First-principles data

r²SCAN+rVV10 shifted to the HSE06 gap run on Na2PuSe3 (space group C2/m) finished: calculated onset above band gap = 0.19 eV, onset of direct absorption at 10 per μm = 1.74 eV, direct absorption at 589 nm = 15 per μm, efficiency of an ideal solar cell 0.5 μm thick by direct absorption = 27.2 %
GW (G₀W₀@r²SCAN) run on MgIn2N2 (space group R-3m) finished: calculated band gap = 1.00 eV
HSE run on Co(C10H8N2)(C2O4) (space group C2) finished: calculated band gap = 3.12 eV
r²SCAN+U+rVV10 run on Hg3MnO2F6 (space group P-3m1) finished: Neel temperature = 2.3 K, mean field temperature = 3.1 K, Curie Weiss temperature = -3.0 K, magnon bandwidth = 0.54 meV, fastest magnon speed = 0.38 km/s, slowest magnon speed = 0.26 km/s
r²SCAN run on Zr3C2Sb (space group P63/mmc) finished: reflectance (450 nm) = 43 %, reflectance (550 nm) = 49 %, reflectance (633 nm) = 60 %, reflectance (650 nm) = 60 %
r²SCAN run on RhIr2Cu (space group P4mm) finished: colour CIELAB (L*) = 90, colour CIELAB (a*) = 0.00, colour CIELAB (b*) = 3, colour CIELAB (C*) = 3
r²SCAN+rVV10 run on SbTeI (antimony telluroiodide) (space group C2/m) finished: electron mass (along b) = 0.19 m_e, electron mass (at 4° from the normal to the ab plane) = 0.23 m_e, electron mass (at 4° from a) = 1.2 m_e
r²SCAN run on MgVB3 (space group Cmcm) finished: mean Bader charge (Mg) = 1.60 e, mean Bader charge (V) = 1.32 e, mean Bader charge (B) = -0.97 e
r²SCAN run on Sc6CuZn5 (space group Cmmm) finished: reflectance (450 nm) = 45 %, reflectance (550 nm) = 46 %, reflectance (633 nm) = 47 %, reflectance (650 nm) = 48 %
r²SCAN+rVV10 shifted to the HSE06 gap run on Ba3LaYS6 (space group R-3c) finished: refractive index at long wavelengths = 2.28, electronic permittivity = 5.22, refractive index at 589 nm = 2.41, birefringence at long wavelengths = 0.086, birefringence at 589 nm = 0.118, Abbe number = 13
r²SCAN+rVV10 shifted to the HSE06 gap run on K2CeCl8 (space group C2/m) finished: refractive index at long wavelengths = 1.72, electronic permittivity = 2.95, refractive index at 589 nm = 1.78, birefringence at long wavelengths = 0.234, birefringence at 589 nm = 0.270, Abbe number = 14
HSE run on CaGeSe2 (space group P4/mmm) finished: calculated least direct gap = 0.79 eV, calculated band gap with spin-orbit coupling = 0.74 eV